{"formula": "KB2BiO6", "sg": "#148", "xc": "SevenNet-l3i5 (machine-learned potential)", "remark": "without LO-TO splitting", "top optical phonon [cm-1]": 1126}
{"formula": "Mg2GaSi (magnesium gallium silicide)", "sg": "#38", "xc": "HSE", "remark": "without LO-TO splitting", "top optical phonon [cm-1]": 344}
{"formula": "Ta5Cr", "sg": "P4/mmm", "xc": "HSE", "remark": "without LO-TO splitting", "top optical phonon [cm-1]": 235}
{"formula": "WCo3Al2 intermetallic", "sg": "#123", "case": "+1.5% equibiaxial strain in (001), other strain components zero", "xc": "r²SCAN", "remark": "without LO-TO splitting", "top optical phonon [cm-1]": 389}
{"formula": "Mn2AlSi", "sg": "I4mm", "xc": "GGA-PBEsol", "remark": "without LO-TO splitting", "top optical phonon [cm-1]": 476}
{"formula": "Mg3Hg2ZnS6 (magnesium mercury zinc sulfide)", "sg": "#156", "case": "in the Cd3Hg2ZnS6 lattice", "xc": "PET-OMAD-S (machine-learned potential)", "remark": "without LO-TO splitting", "top optical phonon [cm-1]": 366}
{"formula": "ZrMoSe4", "sg": "P-6m2", "xc": "GFN1-xTB (tight binding)", "remark": "doubtful: it relaxed to a cell whose proportions differ from the given one's by over 8%; without LO-TO splitting", "top optical phonon [cm-1]": 265}
{"formula": "KCo2P2 (potassium cobalt phosphide)", "sg": "#139", "xc": "HSE", "remark": "without LO-TO splitting", "top optical phonon [cm-1]": 416}
{"formula": "RuCu8 intermetallic", "sg": "#139", "xc": "GGA-PBEsol", "remark": "without LO-TO splitting", "top optical phonon [cm-1]": 239}
{"formula": "TaTi3C2N2", "sg": "#123", "xc": "GFN1-xTB (tight binding)", "remark": "without LO-TO splitting", "top optical phonon [cm-1]": 795}
{"formula": "Ag2GaAlSe4 (silver gallium aluminum selenide)", "sg": "#121", "xc": "PET-OMAD-S+D3(BJ) (machine-learned potential)", "remark": "without LO-TO splitting", "top optical phonon [cm-1]": 369}
{"formula": "ScCuSe2 (scandium copper selenide)", "sg": "#113", "case": "in the ScCuS2 lattice", "xc": "HSE", "remark": "without LO-TO splitting", "top optical phonon [cm-1]": 306}